Calculated properties

Calculations on Ti4WMn5 in P4/mmm with WC yield a magnetic moment of 0.2 μB/atom.
With HSE06+D3(BJ), we obtain for C10H10Cl2CdN6O2 in P-1 (remark: doubtful) a hole mass (harmonic mean over directions) of 2.463 m_e.
With r²SCAN, we obtain for Sn2Al3MnY3 in P-62m a density of 5.365 g/cm³, a mean distance to the nearest neighbour of 2.820 Å, a lattice constant a of 7.235 Å, a lattice constant c of 4.370 Å and a mean distance from the Sn site to its 9 nearest neighbours of 3.035 Å.
Calculations on AlZr4CN4 in Imm2 (at the lattice parameters of Zr4CrCN4) with r²SCAN yield a calculated band gap of 0.0 eV.
With r2SCAN+rVV10, we obtain for C10H10Br2N2Pd in C2/m a volume of 12 Å³/atom.
With PET-OMat-S (machine-learned potential), we obtain for Cu3AgPt2 in P4/mmm an elastic constant C44 of 79.26 GPa, a Poisson's ratio (Hill average) of 0.348, a longitudinal speed of sound in a polycrystal of 4.079 km/s, a transverse speed of sound in a polycrystal of 1.970 km/s and an elastic Debye temperature of 272.9 K.
Calculations on AgTi2 in I4/mmm (-2.25% [001] uniaxial strain) with GGA-PBEsol yield a volume of 17 Å³/atom.
Calculations on SrTa4O11 in P6322 (-1% uniaxial strain along [1-100]) with GGA-PBEsol yield an electron effective mass of 4.16 m_e.